Cs2SnCl2At2 (I4/mmm) (at 0.5 GPa) was studied in HSE06, where its theoretical minimum direct band gap equals 2.040 eV and its hole effective mass mh* harmonically averaged over directions equals 0.306 m0.
Cs2MgI4 (P21/m) was studied in TASK, where its theoretical minimum direct band gap equals 6.415 eV.
ordered Mg0.4Cd0.6S0.6Se0.4 (Imm2) (+1% uniaxial strain along [001]) was studied in PBEsol, where its theoretical minimum direct band gap equals 1.292 eV.
Rb2AgBr7 (I4/mmm) was studied in LDA, where its theoretical minimum direct band gap equals 0.617 eV.
Within LC-ωPBE, PbWO4 (I41/a) (on the lattice of CaWO4) is found to have a theoretical minimum direct band gap of 8.271 eV. When unstrained PbWO4 (scheelite, I41/a) is measured, the band gap is 3.9 eV.
HfZrGeO6 (P3m1) was studied in r2SCAN, where its theoretical minimum direct band gap equals 2.772 eV.
Within HSE06, BeZnSe2 (Cm) (+0.8% uniaxial strain along [010]) is found to have a theoretical minimum direct band gap of 3.486 eV, a strain energy Es of 0.375 meV/atom and a uniaxial stress σ (positive in tension) of 0.816 GPa.
chalcopyrite CuAlTe2 (+3% biaxial strain in the (001) plane, other dimensions held) was studied in PBEsol, where its theoretical minimum direct band gap equals 0.814 eV. In the lab, unstrained CuAlTe2 (chalcopyrite, I-42d) shows a band gap of 2.06 eV (300 K).